Calculations on Pd$_2$GeSiSe$_2$ (Pc, monoclinic) with r²SCAN+rVV10 yield a volume per atom of 18 Å3/atom.